DFT results

Crystal	Space group	Case	Theory	Remark	Result
(100) silicon with a 2×1 dimer reconstruction and every dimer atom singly F-terminated	-	etch step (*Si)CF3 → *SiF + CF2(g) (CF2 leaving; once the site has reacted with 2 F2; C in place of the reacting Si atom), 1.18 nm² cell	HSE06-D3(BJ)//r2SCAN+rVV10	r2SCAN+rVV10 missed its lab check on barriers; a lower path may exist; may include the relief of strain in an etched pit; other bonds change too; the saddle covers only part of the step	reverse activation energy from an intermediate 1.28 eV
single Cu adatom on a 1-ML pseudomorphic Rh overlayer on Ru(0001)	-	-	transition-state theory on RPBE with r2SCAN+rVV10's prefactor	not checked against measurements; the added element's arrangement is assumed; only a scale, as the barrier is under 3 kT	rate constant k_hop(100 °C) per path, easiest direction 1.3e+11 s⁻¹; rate constant k_hop(250 °C) per path, easiest direction 2.8e+11 s⁻¹; rate constant k_hop(400 °C) per path, easiest direction 4.3e+11 s⁻¹
amorphous SiO2 film surface with an areal OH density of 4.1/nm²	-	SiH4 adsorbed, 1.45 nm² cell	transition-state theory on rev-vdW-DF2//r2SCAN+rVV10	not checked against measurements; one patch of a glass that a learned potential made; the slab has a lower form	Arrhenius E_des for intact molecular desorption at 250 °C 0.20 eV; common logarithm of k_des in s⁻¹ for the molecularly adsorbed species leaving intact at 150 °C 11.7; common logarithm of k_des in s⁻¹ for the molecularly adsorbed species leaving intact at 250 °C 12.2; common logarithm of k_des in s⁻¹ for the molecularly adsorbed species leaving intact at 350 °C 12.5; common logarithm of k_des in s⁻¹ for the molecularly adsorbed species leaving intact at 450 °C 12.7
gas-phase reaction Ni(EtCp)2 + NH3 → Ni(EtCp)(NH2) + EtCpH	-	-	ωB97M-V//PBE0-D3(BJ)	not checked against measurements	ΔrH(298 K) 122.9 kJ mol⁻¹; Gibbs free energy of reaction at 298 K and 1 bar 108 kJ mol⁻¹; Gibbs free energy of reaction at 500 K and 1 bar 96 kJ mol⁻¹; Gibbs free energy of reaction at 700 K and 1 bar 84 kJ mol⁻¹
isolated W atom on substrate-free 1H-TaS2 single layer with a through-thickness S divacancy, one S atom missing from each face at the same lateral site	-	-	rev-vdW-DF2	the same calculation in r2SCAN+rVV10 missed its lab check	E_bind at the most favourable binding site, free-atom reference, positive when bound 7.04 eV; energy of the transition state for crossing the sheet, with the free atom as zero -4.74 eV; lowest-energy-site energy with respect to bulk tungsten 1.69 eV; energy at the through-sheet saddle point with respect to bulk tungsten 4.00 eV; relative energy of the deepest site (zero: adatom on pristine sheet) -0.78 eV; energy at the through-sheet saddle point with respect to an adatom on the defect-free sheet 1.53 eV
reaction Ni(tmeda)Cl2* → NiCl2* + tmeda* on Ni-terminated δ-Ni2Si(100) (axes b < a < c)	-	tmeda: tetramethylethylenediamine	optB88-vdW//rev-vdW-DF2	this method puts whole depositions too far uphill	reaction energy with each species adsorbed separately -1.54 eV
solid Ga(tBu-dad)I2	-	molecular crystal, space group P21, 2 formula units per primitive cell	PBE0-D4//rev-vdW-DF2	the same calculation in rev-vdW-DF2 missed its lab check on differences between like compounds	magnitude of the static lattice energy (vibrations neglected) 104.0 kJ mol⁻¹; heat of sublimation at 298 K (approximated as static energy − 2RT) 99.0 kJ mol⁻¹; dispersion component (D4) of the static energy of sublimation 102.5 kJ mol⁻¹
the reaction C2H2* → CHC* + H* on Ir(111)	-	-	RPBE//rev-vdW-DF2	-	Ea from the adsorbed reactant 1.41 eV; ETS − E(gas-phase reactant) -0.90 eV
zincblende aluminum arsenide	-	Al-site Zn (Zn_Al), charge -1	r2SCAN + T-matrix	not checked against measurements; the defect's scattering is probably a little low; a weak resonance can come from the cell's size	phonon-scattering resonance frequency f_res 2.3 THz
first transition state in the aqueous cleavage of the Ge-Si bond of Ge(OSiH3)2(SiH3)-SiH3 (a cluster model of SiGe under its native oxide) by OH⁻	-	3 further explicit waters, etchant at 1 mol/L, associative path; at this point: Ge-O forms and H transfer	B3LYP-D4/C-PCM	-	Ge–Si distance to the leaving group 2.396 Å; absolute value of the imaginary frequency 286 1/cm; bond-forming Ge–O distance 2.426 Å; angle between the incoming and leaving groups at the reaction center 80 °
the gas-phase ion-pair formation e⁻ + (SiMeCl2)2 → CH3SiClSiCl2CH3⁺ (rearranged) + Cl⁻ + e⁻	-	parent molecule: 1,1,2,2-tetrachloro-1,2-dimethyldisilane	PBE0-D3(BJ)//ωB97X-D3(BJ)	not checked against measurements	0 K thermochemical threshold energy 7.91 eV
CH3C(CH)NC(CH3)O/Cu(111)	-	-	rev-vdW-DF2	this method missed its lab check	formation energy referenced to gas-phase CH4, NH3, H2O and H2 5.53 eV
Ni single atom + V_S(top) + V_S(bottom), nearest pair, in free-standing 1T-PtS2 monolayer	-	-	HSE06+rVV10 on r2SCAN+rVV10 geometries	the same calculation in r2SCAN+rVV10 missed its lab check; the empty opening is metastable	E_bind at the most favourable binding site, free-atom reference, positive when bound 3.95 eV; energy of the transition state for crossing the sheet, with the free atom as zero -3.28 eV; relative energy of the deepest site (zero: adatom on pristine sheet) -2.15 eV; energy at the through-sheet saddle point with respect to an adatom on the defect-free sheet -1.48 eV
Cl on O's site in amorphous In-Ga oxide (In:Ga = 1:2)	-	at an O site originally bonded to Ga at 1.86 Å, Ga at 1.87 Å, Ga at 2.06 Å, Fermi level at the conduction band minimum, against ½Cl2 and ½O2	HSE06 (relaxed in HSE06)	a learned potential made the glass; not checked against measurements; one site in one model; includes a lasting rearrangement of the glass	E^f (q = +1) 1.53 eV; E^f (q = -1) 3.10 eV
adsorbate-free Co(0001) surface	-	ordered monolayer of the carboxylic acid C9H18O2 (R-COOH → RCOO* + ½ H2, R = octyl), 3.81 molecules per nm², 1 per cell	r2SCAN+rVV10 on rev-vdW-DF2 geometries	not checked against measurements	energy change per molecule on reaction of the gas with the uncoated surface (negative if energy is released) -1.70 eV; substrate workfunction (WF) before SAM deposition 5.11 eV
zincblende boron nitride	-	vacancy–vacancy complex (V_N–V_B), charge +2, spin 1, about C3v symmetry, nucleus: N with 3 B at 1.52 to 1.53 Å, with the most spin, mean of 3 alike	PBEsol on HSE06 geometries	-	isotropic ¹⁴N hfcc 19.7 MHz; dipolar hyperfine coupling T of ¹⁴N (A∥ = A_iso + 2T) 12.4 MHz; CQ(¹⁴N) 1.33 MHz; integrated spin magnetization in the atom's Voronoi volume 0.479 electrons
tungsten	Im-3m	in tension along [210], other stresses relaxed	RPBE	-	true stress σ at a tensile strain of 13.8% 27.5 GPa; true stress σ at a tensile strain of 15% 26.3 GPa
D022 Al3Ti	I4/mmm	-	RPBE + Boltzmann transport with electron-phonon scattering	the same calculation in r2SCAN missed its lab check on Hall coefficients for a constant mean free path	295 K ordinary Hall coeff. (low field, B along a, − for electrons, + for holes) 0.370 ×10⁻¹⁰ m³/C; weak-field ordinary Hall constant at 295 K for a c-axis field (positive if hole-like) 2.04 ×10⁻¹⁰ m³/C; low-field ordinary Hall constant at 295 K, averaged over field directions (positive if hole-like) 0.926 ×10⁻¹⁰ m³/C; 295 K Hall mobility calculated from directional means (phonon scattering only) 8.6 cm²/(V s)
WOCl2⁻(g) → WCl2(g) + O⁻(g)	-	-	ωB97M-V//ωB97X-D3(BJ)	not checked against measurements; a ground state's spin is unsure	E_diss at 0 K 8.13 eV
gaseous PH2(NCO)	-	-	PBE0-D3(BJ)	-	total dipole moment 2.18 D; E(HOMO) -7.56 eV; calculated HOMO-LUMO energy gap 6.88 eV; zero-point vibrational energy 82.0 kJ mol⁻¹; absolute entropy at 298 K (standard state) 296 J/(mol K); strongest IR band position (harmonic) 2398 1/cm
gas-phase dissociative ionization e⁻ + CMe2 → CMe + CH3⁺ + 2 e⁻	-	-	CCSD(T)//ωB97X-D3(BJ)	not checked against measurements; a ground state's spin is unsure	0 K thermochemical threshold energy 13.29 eV
the aqueous cleavage of the Si-C bond of Si(CH2SiH3)2F-CH2SiH3 (a cluster model of SiC or SiCO) by water	-	3 further explicit waters, in pure water, associative path	ωB97M-V/SMD//B3LYP-D4	this method missed its lab check	ΔE_elec of the product complex vs. separated reactants -113.3 kJ mol⁻¹
gas-phase dissociation RuCpMe(CO)⁺ → RuCp(CO)⁺ + CH3	-	-	ωB97M-V//ωB97X-D3(BJ)	not checked against measurements	E_diss at 0 K 1.69 eV
amorphous HfO2 film surface with an areal OH density of 6.7/nm²	-	reaction Hf(NMe2)4 → HfC8H24N4(H)* (in which the surface's O-H bond parts, with what it took from the surface in brackets; Hf(NMe2)4 = tetrakis(dimethylamido)hafnium) at a full inhibitor layer of butylphosphonic acid (bound by BuPO3H2 + OH* → PC4H10O3* + H2O; 3.3 per nm²), 1.19 nm² cell, gas at 10 Pa	transition-state theory on HSE06-D3(BJ)//r2SCAN+rVV10	not checked against measurements; an unconfirmed saddle; one patch of a glass that a learned potential made; with estimated vibrations	lg(k/s⁻¹) for the reaction starting from the adsorbed state, 250 °C -2.9
wurtzite AlN with Be on 8.33% of the cation sites and O on 8.33% of the anion sites	-	stress-free, one quasi-random Al44Be4N44O4 cell, lowest unconstrained path found for polarization reversal in 48 formula units	HSE06 on r2SCAN+rVV10 geometries	-	calculated bandgap energy (at the transition state) 5.06 eV
Gd,Nb-codoped polar orthorhombic Hf0.5Zr0.5O2 (Pca2₁) with 12.5% Gd and 12.5% Nb on the cation sites	-	stress-free, one quasi-random Hf12Zr12Gd4Nb4O64 cell	HSE06	not checked against measurements; 4f levels left out	calculated bandgap energy (counting any defect levels) 4.71 eV
unsupported (111) nanosheet comprising 8 cationic layers of orthorhombic Pca21-ZrO2	-	polar axis c, with 4 H2O taken up on each face per 46 Å² cell	r2SCAN+rVV10	not checked against measurements	separation of cation layers 7 and 8 (layer 1 at the face with positive polarization charge) 2.970 Å
low-density a-InGaZnO4 (ρ = 5.24 g/cm³)	-	O atom (bonded to 1 In, 1 Ga and 2 Zn; 3.52 Å from the defect) at an O vacancy holding one H (charge +1; as H on metal; the missing O was bonded to 1 In, 1 Ga and 1 Zn; nearest metals In at 2.1 Å, Zn at 2.4 Å, Ga at 3.3 Å, In at 3.5 Å and Zn at 3.7 Å)	r2SCAN	such values missed their lab check; a learned potential made the glass; includes a lasting rearrangement of the glass	C_Q (e²qQ/h) of ¹⁷O 2.68 MHz; EFG tensor asymmetry 0.67
the reaction CH3O* → HCHO* + H* on Si-terminated MnP-type RhSi(011) (axes b < a < c)	-	-	harmonic transition-state theory on optB88-vdW//rev-vdW-DF2	the same calculation in rev-vdW-DF2 missed its lab check on barriers	lg(k_fwd/s⁻¹) at 200 °C -1.0; lg(k_fwd/s⁻¹) at 300 °C 1.2; lg(k_fwd/s⁻¹) at 400 °C 2.8; common logarithm of the rate constant of the back reaction in s⁻¹ per site, at 300 °C and unit coverages 7.2
gas-phase dissociative electron attachment e⁻ + HfCl2(OMe)2 → HfCl2(OMe) + OCH3⁻	-	-	ωB97M-V//ωB97X-D3(BJ)	not checked against measurements	0 K thermochemical threshold energy 3.77 eV
NO adsorbed on Ni(111)	-	-	detailed balance with unit sticking on r2SCAN+rVV10//rev-vdW-DF2	the same calculation in rev-vdW-DF2 missed its lab check on binding energies	log10(k_des/s⁻¹) at 200 °C -9.8; log10(k_des/s⁻¹) at 300 °C -5.2; log10(k_des/s⁻¹) at 400 °C -2.0
SiH2(NMe2)2 adsorbed on bare Rh(111)	-	coverage 1.01 per nm², reacted: split into SiC4H12N2 (on Rh) and 2 × H (on Rh), 2 Si-H bonds opened	rev-vdW-DF2	the same calculation in r2SCAN+rVV10 missed its lab check; other products may be lower	reactive adsorption energy relative to the gas-phase molecule (negative = exothermic) -3.90 eV